[DFT (PBEsol)] monoclinic LaScO2 (space group C2/m): calculated VBM–CBM gap = 0.00 eV
[DFT (r2SCAN)] tetragonal BaCa2Mg (space group P4/mmm), substitutional In impurity at the Mg site (InMg), 1/8 substitution: unit-cell parameter a = 3.973 Å, unit-cell parameter c = 10.64 Å, avg. dopant–NN distance (8 neighbors) = 3.367 Å, ΔV_atom/V_atom = -0.923 %
[PBEsol+D3] rhombohedral Ga7Te10 (space group R32), neutral vacant Ga site (VGa) (site 3 of 3), 34-site supercell: calculated largest energy gap near the Fermi level = 0.965 eV, calculated energy gap between occupied and unoccupied states = 0.000 eV
[r²SCAN+SOC] tetragonal TiRuIrSn (space group I-4m2), neutral Ru on the Ti site (RuTi), pure-element reservoirs, 32-atom supercell: defect formation energy = 2.76 eV
[optB88-vdW] tetragonal Sc2ZrZn (1 1 0) (space group P4/mmm), 4.5-Å-thick slab (remark: doubtful: it includes the strain energy of another functional's geometry): surface energy per unit area = 1.30 J/m²
[HISS] Ir3Sn4 (space group R-3m), (10-11) surface, 3.6 Å film: workfunction = 4.29 eV
[DFT (r2SCAN)] Ba2LaNbO6 (space group C2/m), Eu substituting for La, 1 in 4: total spin magnetic moment of the cell = 6 μ_B, max. atomic spin moment ms = 5.936 μ_B
[HSE12+SOC] tetragonal CaAu2Si2 (1 0 0) (space group I4/mmm), 6.5-Å-thick slab (remark: doubtful: it includes the strain energy of another functional's geometry): surface energy per unit area = 1.01 J/m²
[PBE0] monoclinic Sc2In3GaN6 (space group C2/m): calculated largest energy gap near the Fermi level = 2.139 eV, calculated energy gap between occupied and unoccupied states = 2.139 eV
[PET-OMat-S (machine-learned potential)] monoclinic V7W2Mo2 (0 0 1) (space group C2/m), 11.4-Å-thick slab: surface energy per unit area = 2.86 J/m²
[DFT (r2SCAN)] monoclinic IrCo5Al6 (space group C2/m), substitutional Ni impurity at the Co site (NiCo) (site 1 of 3), 1/15 substitution (remark: doubtful: the cells may be in different spin or electronic states, so their differences needn't come from the stated change): substitution energy = -0.68 eV
[DFT (r2SCAN)] tetragonal VGeO4 (1 1 0) (space group I41md), 4.4-Å-thick slab: conduction band minimum below the vacuum level = 5.43 eV
[DFT (PBEsol)] TaWS2Se2, substitutional Br impurity at the Se site (BrSe) (next to 1 Ta and 2 W) in a sheet, 1/12 substitution: substitution energy = -0.19 eV
[DFT (PBEsol)] YCo2In (space group Pmma): calculated VBM–CBM gap = 0.00 eV
[hybrid DFT (HSE06)] orthorhombic BaMg2O3 (space group Immm), substitutional Br impurity at the O site (BrO) (6-fold site), 6.67% Br doping: calculated largest energy gap near the Fermi level = 4.571 eV, calculated energy gap between occupied and unoccupied states = 0.000 eV
[mTASK] trigonal AsSeCl (space group P3m1), atomically thin sheet, 2-layer stack: calculated VBM–CBM gap = 0.92 eV
[DFT (r2SCAN)] triclinic ordered CuSnAsP0.5Sb0.5 (space group P1): ρ_calc = 5.690 g/cm^3, average nearest-neighbor distance ⟨dNN⟩ = 2.389 Å, unit-cell parameter a = 5.757 Å, lattice constant b = 5.758 Å, unit-cell parameter c = 7.070 Å, mean nearest-neighbour (NN) distance of phosphorus for a coordination number of 2 = 2.245 Å
[DFT (r2SCAN)] hexagonal LiBa2AgP2 (11-20) (space group P-6m2), 11.1-Å-thick slab: conduction band minimum below the vacuum level = 2.42 eV
[HSE06+D3(BJ)] monoclinic In6TeS2Se3 (space group Cm), neutral Te on the S site (TeS) (site 2 of 2), pure-element reservoirs, 36-atom supercell (remark: doubtful: it includes the strain energy of another functional's geometry): defect formation energy = 0.64 eV
[MACE-MPA-0 (machine-learned potential)] layered LiRhO2 (11-20), 4.6-Å-thick slab: surface energy per unit area = 1.60 J/m²
[hybrid DFT (HSE06)] tetragonal Sr2ScO3F (1 0 0) (space group P4/nmm), 10.1-Å-thick slab: calculated lowest direct band-gap energy E_dir = 4.213 eV
[DFT (r2SCAN)] Fe3CoPt4 (space group P4/mmm), (110) surface, 7.6 Å film: magnetic moment per atom = 1.68 μB per atom
[PET-MAD-S 1.6+D3(BJ) (machine-learned potential)] trigonal ordered Hf0.5Zr0.25Ti0.25Se2 (space group P3m1), neutral vacant Se site (VSe) (site 8 of 8), pure-element reservoirs, 36-atom supercell: defect formation energy = 3.09 eV
[hybrid DFT (HSE06)] orthorhombic ordered Si0.5Ge0.5 (space group Pnnm): calculated largest energy gap near the Fermi level = 1.117 eV, calculated energy gap between occupied and unoccupied states = 1.117 eV [experiment: Si0.5Ge0.5 (alloy, amorphous): optical gap 1.43 eV (film, hydrogenated a-Si,Ge:H, about 50 at.% Ge, magnetron sputtered, Tauc plot)]
[hybrid DFT (HSE06)] CoPdO3 (space group R-3), neutral O vacancy, 40-atom cell, from the pure elements (remark: doubtful: it includes the strain energy of another functional's geometry): defect formation energy = -0.04 eV
[DFT (PBEsol)] hexagonal TmH3 (10-11) (space group P63/mmc), 8.3-Å-thick slab: calculated VBM–CBM gap = 0.00 eV
[DFT (PBEsol)] Zr3RuO, (110) film, about 9 Å thick (on the ordered crystal's own axes): average DOS within approximately ±0.2 eV of the Fermi level = 0.789 states/eV per atom
[HISS] SnSSe, sheet: conduction band minimum below the vacuum level = 5.05 eV
[hybrid DFT (HSE06)] ZrRuSb (space group F-43m), (110) surface, 15.5 Å film: average DOS within approximately ±0.2 eV of the Fermi level = 0.789 states/eV per atom
[hybrid DFT (HSE06)] hexagonal Hf3Au2CuAl3 (10-10) (space group P-62m), 17.5-Å-thick slab (remark: doubtful: it includes the strain energy of another functional's geometry): surface energy per unit area = 2.03 J/m²
[PBEsol+DMFT] tetragonal VFe6Ga (space group P4/mmm): largest long-lived d-shell local moment in the paramagnetic state = 2.356 μ_B, largest instantaneous d-electron local moment = 2.632 μ_B
[DFT (PBEsol)] orthorhombic PdNi3B2 (space group Fmm2): average DOS within approximately ±0.4 eV of the Fermi level = 0.595 states/eV per atom